Formula	System	Theory	Remark	Lowest segregation energy, referenced to a substitutional site in bulk CuAl$_{2}$ (negative values favour segregation) [eV]
Ta substitution for Cu at the (112)[1$\bar{1}$0] symmetric tilt GB in CuAl$_{2}$ (θ phase)	areal solute density 1/0.83 nm⁻²	DFT (r2SCAN)	not checked against measurements	-1.58